First-principles data

GaB3N3As [Pmm2, No. 25] by PBE+D3(BJ) → frequency of the lowest Γ-point optical mode (negative values denote imaginary frequencies) -127.3 cm⁻¹
Sn2GeSi3N8 [Pm, No. 6] by HSE06@PBE → theoretical lowest direct bandgap 3.226 eV
BaFe2SnO6 [R3] by GGA-PBEsol → E_f -1.73 eV/atom
3R-MoSSe [R3m, No. 160], uniaxially strained by +2% along [11-20] by MACE-MPA-0+D3(BJ) (machine-learned potential) → strain energy per atom 4.991 meV atom⁻¹, tension-positive uniaxial stress 4.193 GPa
HfPtS4 [P2/m, No. 10], -0.75% (100) biaxial strain by PBE+D3(BJ) → longest Pt bond length in the first coordination shell 2.442 Å, perpendicular strain ε_⊥ along the (100) normal 0.655 %
CdZn3S3Se [P3m1, No. 156], +3% (0001) biaxial strain by PBE0@PBE → theoretical VBM–CBM gap 3.17 eV
CuGa5S8 [P-42m] by GGA-PBEsol (remark: doubtful) → mean nearest-neighbor separation 2.286 Å, mean distance between the sulfur site and the 3 closest atoms 2.308 Å
Eu2AgAl6Si4 [R-3m, No. 166] by PBE+U → atomic volume 21.4 A^3/atom